Computed values

wolframite-type MgMoO4, Zn_{Mo}, 1-in-4 replacement by DFT-PBEsol → substitution energy E_sub 10.45 eV
MgSc2Au4Al (space group R-3m, No. 166), In_{Mg}, 1-in-4 replacement by r2SCAN+D3(BJ)-ATM (remark: doubtful: it includes the strain energy of another functional's geometry) → substitution energy E_sub 0.31 eV
L10 AuCu (space group P4/mmm), Ti substituting for Cu, 1 in 16 by DFT (r2SCAN) → substitution energy E_sub -0.76 eV
Mg2Si2P3As (space group C2, No. 5), Te_{P} (site 2 of 2), 1-in-12 replacement by AM05 (remark: doubtful: it includes the strain energy of another functional's geometry) → substitution energy E_sub 1.28 eV